Simulation summary

Crystal  Space group  System  Method  Remark  Result
α-quartz SiO2  P3221  Al on Si's site next to S on O's site, charge -1  r²SCAN  -  Bader atomic charge at a single Si site (distance to defect centre: 3.4 Å) 3.22 e; Bader atomic charge at a single O site (distance to defect centre: 3.5 Å) -1.62 e; Bader atomic charge at a single Si site (distance to defect centre: 3.7 Å) 3.22 e; Bader atomic charge at a single O site (distance to defect centre: 3.7 Å) -1.62 e; ⟨q_Bader⟩ over 2 O atoms at 3.8 Å from the defect centre -1.62 e; Bader atomic charge at a single O site (distance to defect centre: 3.9 Å) -1.62 e
SiO2-covered Si(001) strained by 1.5% in biaxial compression  -  mean line of the regular Si atoms inside the amorphous SiO2 in a stack  PBEsol on HSE06 geometries  one small model of the interface; the frozen core made Si's shifts 12% too large in test molecules  σ of the initial-state Si 2p core-level shifts over atoms 0.21 eV
the aqueous oxidation of the Ge-Te bond of GeH2(OH)-TeGeH3 (a cluster model of GeTe) by H2O2  -  3 further explicit waters, etchant at 1 mol/L, multistep oxidation  LC-ωPBE-D3(BJ)/SMD//B3LYP-D4  this method missed its lab check; B3LYP-D4 and ωB97M-V disagree, so the saddle may be misplaced  maximum Gibbs energy rise from the reactants or any minimum to a later transition state at 25 °C 142.5 kJ mol⁻¹; per-bond log10 TST rate (rate in s⁻¹) for 1 M etchant at T = 25 °C -12.2
monoclinic HfO2  P21/c  F on O's site, charge 0, spin 1/2, on the O site with 3 Hf at a mean 2.08 Å, about C1 symmetry, nucleus: Hf with 7 O at 2.04 to 2.25 Å, 3.53 Å from the atom with the most spin  HSE06  hardly checked against measurements for such a metal; the orbital term is left out, and may be large; the isotropic part lacks core polarization  ¹⁷⁷Hf Fermi contact hyperfine interaction 11.4 MHz; axial part (A∥ − A_iso)/2 of the ¹⁷⁷Hf hyperfine tensor -0.35 MHz
Zr2PbC  P63/mmc  r2SCAN structure  LAK + Boltzmann transport with a constant mean free path  the same calculation in r2SCAN missed its lab check; so anisotropic that a polycrystal's value can lie far from the mean  ordinary low-field Hall coefficient R_H for B ∥ a at 295 K (negative for electrons) -2.96 ×10⁻¹⁰ m³/C; initial slope dρ_H/dB of the ordinary Hall resistivity at 295 K for B ∥ c (negative if electron-like) -1.97 ×10⁻¹⁰ m³/C; directional mean of the ordinary Hall coefficient for ω_cτ ≪ 1 at 295 K (R_H < 0 for electrons) -2.63 ×10⁻¹⁰ m³/C
otherwise H-passivated Si(001)-(2×1) surface  -  gain peak (mostly the symmetric Si-H stretch of SiH2 bonded to Cl and Sn) in the infrared difference spectrum (after less before, reacting groups only, field normal to the surface, 20 cm-1 line width) of the step SiH2Cl2(g) → SiH2Cl* + Cl* (at the two atoms of one dimer (bare Si and bare Sn)), cell area 2.4 nm²  r2SCAN+rVV10  not checked against measurements; this method's intensities are noisy on Si and Ge, and weak ones by twofold or more; the product may have lower forms  IR intensity gain per cell, expressed as a single line of equal peak height 14 km/mol
gas-phase reaction SiH3(hmds) → SiH2 + SiMe3(NHSiMe3)  -  hmds: bis(trimethylsilyl)amido  transition-state theory on ωB97M(2)//PBE0-D3(BJ)  not checked against measurements  log10 of the high-pressure-limit rate constant in s⁻¹ at 200 °C -19.7; log10 of the high-pressure-limit rate constant in s⁻¹ at 300 °C -13.9; log10 of the high-pressure-limit rate constant in s⁻¹ at 400 °C -9.8
gaseous ScCl2(NEtMe)  -  name: dichloro(ethylmethylamido)scandium  binary-encounter-Bethe (BEB) theory on Hartree-Fock orbitals with an ωB97M-V threshold  not checked against measurements; Hartree-Fock's electronic state may differ from DFT's  peak total electron-impact ionisation cross-section 19.4 Å²; electron energy E_max at peak ionization cross section 74 eV
Y5Ir3  P63/mcm  r2SCAN structure  r2SCAN + Boltzmann transport with a constant mean free path  this method missed its lab check; the structure isn't fully relaxed; the mean Hall coefficient's sign depends on the scattering that is assumed; the bands' parts of the mean Hall coefficient nearly cancel, so unequal scattering could change even its sign  ordinary low-field Hall coefficient R_H for B ∥ a at 295 K (negative for electrons) -5.86 ×10⁻¹⁰ m³/C; initial slope dρ_H/dB of the ordinary Hall resistivity at 295 K for B ∥ c (negative if electron-like) 0.295 ×10⁻¹⁰ m³/C; directional mean of the ordinary Hall coefficient for ω_cτ ≪ 1 at 295 K (R_H < 0 for electrons) -3.81 ×10⁻¹⁰ m³/C
amorphous In-Zn-O with In:Zn = 5:1  -  O atom (bonded to 4 In; 2.84 Å from the defect) at interstitial H (charge +1; as a hydroxyl; nearest metals Zn at 2.6 Å, In at 2.7 Å, Zn at 2.8 Å, In at 2.9 Å and In at 3.2 Å)  r²SCAN  not checked against measurements; a learned potential made the glass; without the cell's charged background, about 0.2 eV higher per unit of positive charge; with the core hole its sign may differ  initial-state contribution to the O 1s binding energy shift from the average over O atoms in the defect-free film 0.58 eV; initial-state contribution to the O 1s binding energy shift, referenced to the same atom with no defect present 0.03 eV
one N atom replacing one O atom in amorphous Ga-Zn oxide (Ga:Zn atomic ratio 1:5)  -  site-averaged (n = 4), host O bonded to 1 Ga and 3 Zn before substitution  HSE06  a learned potential made the glass; not checked against measurements, and a related check on crystals missed; a single hole may be bound too weakly  correlation energy U 0.01 eV
C54 TiSi2(001) / 7 atomic planes of N-terminated rock-salt TiN(111) / bcc Mo(110) junction  -  bottom/middle/top, coincidence cell of 7:18:20 surface cells, strained by ≤ 3.1%, close-packed rows at 15° (middle vs bottom) and 0° (top vs middle), c > b > a  LAK + Landauer transport  the same calculation in r2SCAN missed its lab check on sharp joins of pure metals; an idealized interface; may not be converged; a lower structure may exist  areal resistance 3.95 fΩ m²; average interface reflection coefficient for electrons coming from the TiSi2 below 64.2 %; average probability that an electron coming from the upper Mo is reflected 83.3 %; area-normalized Landauer conductance 0.1868 ×10¹⁵ S/m²
isolated Nb atom on free-standing monolayer h-BN with a tetravacancy (one N and its 3 neighbours removed) whose 6 rim sites are occupied by O  -  -  rev-vdW-DF2 on r2SCAN+rVV10 geometries  the same calculation in r2SCAN+rVV10 missed its lab check  adsorption energy at the most stable site, relative to the isolated atom (positive = bound) 0.87 eV; energy of the most strongly bound site measured from the adatom state on the pristine sheet 0.17 eV
gaseous ZnMe2(PMe3)  -  name: dimethyl(trimethylphosphine)zinc  binary-encounter-Bethe (BEB) theory on Hartree-Fock orbitals with an ωB97M-V threshold  not checked against measurements  σ_ion (total, electron impact, 10 eV) 0.729 Å²; σ_ion (total, electron impact, 12 eV) 1.53 Å²; σ_ion (total, electron impact, 15 eV) 3.51 Å²; σ_ion (total, electron impact, 20 eV) 8.15 Å²; σ_ion (total, electron impact, 30 eV) 14.9 Å²; σ_ion (total, electron impact, 50 eV) 20.4 Å²
amorphous In-Ga-Zn oxide (In:Ga:Zn = 5:1:6)  -  O atom (bonded to 3 In and 1 Zn; 3.56 Å from the defect) at interstitial H (charge -1; as a hydroxyl; nearest metals In at 2.6 Å, In at 2.7 Å, In at 2.7 Å, Zn at 2.8 Å and Ga at 2.9 Å)  r²SCAN  not checked against measurements; a learned potential made the glass; metals trap two of the electrons, and in HSE06 such forms are almost never as stable as charge +1; includes a lasting rearrangement of the glass; without the cell's charged background, about 0.2 eV higher per unit of positive charge; with the core hole its sign may differ  initial-state contribution to the O 1s binding energy shift from the average over O atoms in the defect-free film -0.01 eV; initial-state contribution to the O 1s binding energy shift, referenced to the same atom with no defect present 0.03 eV
reaction HCl* → Cl* + H* on Al/Ni-terminated NiAl(110) precovered with 8.5 Cl per nm²  -  surface cell area 0.94 nm²  optB88-vdW//rev-vdW-DF2  not checked against measurements  reaction energy with each species adsorbed separately 0.19 eV